First-principles data

crystal	system	theory	remark	site-averaged Zn 2p CLS (9 Zn sites, site BE minus mean Zn BE in the defect-free film) [eV]	min. ΔBE(Zn 2p) (9 Zn sites, vs. mean Zn BE of the defect-free film) [eV]	Zn 2p BE shift vs. the defect-free film's Zn mean (highest of 9 sites occupied by Zn) [eV]
a-InGaZnO4 (cooling rate 270 K/ps)	metal with a share of the trapped electrons at an O vacancy holding one H (charge -1; with two electrons trapped on metals)	r2SCAN ΔSCF	not checked against measurements; a learned potential made the glass; without the cell's charged background, about 0.2 eV higher per unit of positive charge; most sites may ionize in a larger cell; most sites include a lasting rearrangement of the glass; most sites are probably less stable than at charge +1	0.05	-0.31	0.54